Task: estimate the HSE06 ΔSCF on r2SCAN geometries result for an O atom (neighbours Ga at 1.87 Å (which has 4 O), Ga at 1.88 Å (4 O), Zn at 1.99 Å (4 O); 3.12 Å from the defect) at interstitial H (charge -1; as H on metal; nearest metals Ga at 1.5 Å, Zn at 2.7 Å, Ga at 2.8 Å, Ga at 3.0 Å and In at 3.0 Å) in amorphous InGaZnO4 of low density (5.24 g/cm³) (remark: not checked against measurements; a learned potential made the glass; usually not the lowest form at this charge; without the cell's charged background, about 0.2 eV higher per unit of positive charge).
Answer: O 1s core-level shift (CLS) from the mean O binding energy in the pristine film 0.21 eV